Simulation summary

compound & case & functional & remark & result \\
\hline
unsupported 6-cation-layer Hf0.5Zr0.5O2 (001) slab cleaved from the monoclinic P21/c phase & cations ordered in alternating Hf and Zr planes, 2 HF per surface, in-plane cell area 27 Å² & r2SCAN+rVV10 & not checked against measurements; sensitive to the arrangement of H & absolute difference in E_vac between the top and bottom surfaces 0.47 eV; ionization energy shift with respect to the bare film (referenced to the bulk band edge, average of both faces) -0.01 eV \\
unsupported 5-cation-layer HfO2 (111) slab cleaved from the monoclinic P21/c phase & HCl uptake: 3 per 49 Å² per face & PBEsol on r2SCAN+rVV10 geometries & not checked against measurements; sensitive to the arrangement of H & absolute difference in E_vac between the top and bottom surfaces 0.00 eV \\